Formula, Space group, System, Functional, Result
C8H14O6Te2, P-1, -, rVV10, E_form -0.47 eV per atom
V2Mn3CoSi2, R3m, -, HSE12s, atomic volume 10.7 Å^3/atom
Sr4ZnCdO6, C2/m, -, HSE06, calculated direct band gap 2.150 eV
tungsten molybdenum rhenium sulfide (WMo2ReS8), -, "2D form, +2% uniaxial strain along the shortest lattice vector, other dimensions fixed", LDA, D(E) averaged from about 0.2 eV below to about 0.2 eV above EF 0.302 states/eV per atom